| formula | symmetry | system | theory | remark | result | experiment |
|---|---|---|---|---|---|---|
| Zn3GeAl | P63mc | - | r²SCAN | - | theoretical density 6.245 g cm⁻³; average nearest-neighbor distance 2.713 Å; unit-cell parameter a 2.888 Å; cell length c 21.77 Å; mean distance between the germanium site and the 12 closest atoms 2.845 Å | - |
| SrMg2P2 | P-3m1, trigonal | - | r²SCAN | - | theoretical density 2.840 g cm⁻³; average nearest-neighbor distance 2.704 Å; unit-cell parameter a 4.294 Å; cell length c 7.256 Å; mean interatomic distance between phosphorus and its 4 nearest neighbouring atoms 2.603 Å | - |
| MnTlAl2 | I4/mmm | - | r²SCAN | not the ground state | theoretical density 7.235 g cm⁻³; average nearest-neighbor distance 2.872 Å; unit-cell parameter a 4.062 Å; cell length c 8.714 Å; mean distance between the thallium site and the 12 closest atoms 2.943 Å | - |
| ScHf3Ta2 | P-62m, hexagonal | - | r²SCAN | - | theoretical density 12.41 g cm⁻³; average nearest-neighbor distance 3.049 Å; unit-cell parameter a 5.426 Å; cell length c 4.945 Å; mean distance between the tantalum site and the 12 closest atoms 3.083 Å | - |
| ordered Mg0.25Hg0.75Se0.5Te0.5 | Cmm2, orthorhombic | - | PBEsol | - | theoretical density 6.953 g cm⁻³; average nearest-neighbor distance 2.669 Å; unit-cell parameter a 8.864 Å; unit cell dimension b 8.924 Å; cell length c 6.275 Å; mean distance between the magnesium site and the 4 closest atoms 2.690 Å | - |
| ordered MgZn0.25Cd0.75Ga | P-43m, cubic | - | r²SCAN | - | theoretical density 5.060 g cm⁻³; average nearest-neighbor distance 2.668 Å; unit-cell parameter a 6.346 Å; mean distance between the gallium site and the 10 closest atoms 3.004 Å | - |
| ScCdPt4 | F-43m | - | r²SCAN | - | theoretical density 14.93 g cm⁻³; average nearest-neighbor distance 2.789 Å; unit-cell parameter a 7.473 Å; mean distance between the platinum site and the 6 closest atoms 2.642 Å | - |
| PtNi3S6 | R3, rhombohedral | - | r²SCAN | - | theoretical density 6.040 g cm⁻³; average nearest-neighbor distance 2.298 Å; unit-cell parameter a 5.869 Å; cell length c 15.58 Å; mean distance between the sulfur site and the 4 closest atoms 2.330 Å | - |
| ordered Sn0.25Si0.75S2 | P-4, tetragonal | - | r²SCAN | - | theoretical density 2.670 g cm⁻³; average nearest-neighbor distance 2.155 Å; unit-cell parameter a 5.610 Å; cell length c 9.078 Å; mean interatomic distance between silicon and its 4 nearest neighbouring atoms 2.137 Å; mean interatomic distance between tin and its 4 nearest neighbouring atoms 2.410 Å | - |
| AlB2-type MgB2 | - | - | r²SCAN | - | theoretical density 2.662 g cm⁻³; average nearest-neighbor distance 2.012 Å; unit-cell parameter a 3.066 Å; cell length c 3.518 Å; mean interatomic distance between magnesium and its 12 nearest neighbouring atoms 2.496 Å | density = 2.62 g/cm³ (AlB2 type, powder, directly measured), a = 3.085, c = 3.521 Å (polycrystal, 298 K, sintered 660 C 48 h, XRD Rietveld refinement) |
| YSc2In3Te4S2 | C2, monoclinic | - | r²SCAN | - | theoretical density 5.173 g cm⁻³; average nearest-neighbor distance 2.891 Å; unit-cell parameter a 7.135 Å; unit cell dimension b 12.40 Å; cell length c 8.402 Å; β angle of the conventional unit cell 108.6 degrees | - |
| MnRh2Ga | Fm-3m | -0.75% uniaxial strain along [001] | r²SCAN | - | theoretical density 10.08 g cm⁻³; average nearest-neighbor distance 2.605 Å; minimum first-shell distance around Mn 2.605 Å; maximum distance from Mn to its first-shell neighbors 2.605 Å; mean transverse normal strain 0.259 % | - |
| PdInSn | F-43m, cubic | - | r²SCAN | - | theoretical density 8.510 g cm⁻³; average nearest-neighbor distance 2.782 Å; unit-cell parameter a 6.426 Å; mean distance between the indium site and the 4 closest atoms 2.782 Å | - |
| Fe3GaSb2 | P6/mmm, hexagonal | - | r²SCAN | - | theoretical density 7.527 g cm⁻³; average nearest-neighbor distance 2.645 Å; unit-cell parameter a 5.244 Å; cell length c 4.454 Å; mean distance between the antimony site and the 9 closest atoms 2.804 Å | - |
| Pt2CoAl | P4/mmm, tetragonal | - | r²SCAN | - | theoretical density 14.29 g cm⁻³; average nearest-neighbor distance 2.662 Å; unit-cell parameter a 3.919 Å; cell length c 3.603 Å; mean distance between the cobalt site and the 12 closest atoms 2.698 Å | - |
| K2Ca2I5Br | P1 | - | HSE06 | - | theoretical density 3.255 g cm⁻³; average nearest-neighbor distance 3.130 Å; unit-cell parameter a 8.061 Å; unit cell dimension b 8.116 Å; cell length c 8.968 Å; mean interatomic distance between bromine and its 4 nearest neighbouring atoms 3.179 Å | - |